r2SCAN predicts that Ba2Ni2CuN2 (Cmce) has a heat of formation of -0.46 eV per atom. r2SCAN predicts that Ir2ZrGa (Fm-3m) has a heat of formation of -0.72 eV per atom. r2SCAN predicts that NiGeTe (Pca21) has a heat of formation of -0.12 eV per atom. r2SCAN predicts that rock-salt ThC (Fm-3m) has a heat of formation of -0.41 eV per atom. Measurements on it find a formation enthalpy of -125.6 kJ/mol (298 K). r2SCAN gives Sr₅La₇Cu₁₂O₃₆ (P-42m, #111) a heat of formation of -1.98 eV per atom. r²SCAN+rVV10 predicts that Gd₂CBr₂ (P-3m1, #164) has a heat of formation of -1.46 eV per atom. r2SCAN predicts that sudburyite (PdSb) (P6₃/mmc, #194) has a heat of formation of -0.43 eV per atom. PBE predicts that La₂Ru₂Ag (I4/mmm, #139) has a heat of formation of 0.09 eV per atom. r2SCAN gives ReB2-type WB₂ (P6₃/mmc, #194) a heat of formation of -0.37 eV per atom. r²SCAN+rVV10 predicts that Zr₃Pb₂C₂ (R-3m, #166) has a heat of formation of -0.71 eV per atom. r2SCAN gives LaAc₂O₃Br₃ (C2/m, #12) a heat of formation of -3.30 eV per atom. r²SCAN+rVV10 gives CrUO₅(SeO₄) (P-1, #2) a heat of formation of -1.84 eV per atom.